Computed values

According to DFT (r2SCAN), Al2ZnSrGe in I4mm, #107 has a volume of 20.5 Å³ per atom.

According to DFT (r2SCAN), V2NaO4 in C2/m, #12 has a crystallographic density D_x of 3.85 g/cm^3, an energy above the convex hull of competing phases of 45 meV atom⁻¹, an E_coh of 5.63 eV per atom and a density of states at the Fermi level of 0.18 per eV per atom.

At the DFT (r2SCAN) level, the (100) face of L12 Pd3Lu shows a surface energy σ of 1.74 J m-2.

At the DFT (r2SCAN) level, Co4HfSi2 in P42/mnm, #136 shows a magnetic moment per atom of 0.77 μB/atom.